Computed values

crystal	system	functional	mean Bader charge of Zr [e]	mean Bader charge of O [e]	mean Bader charge of C [e]
tetragonal (P42/nmc) ZrO2 with C on 3.12% of the anion sites and compensating vacancies on 3.12% of the O sites	stress-free, Zr32C2O60 cell	r2SCAN+rVV10	2.66	-1.35	-1.95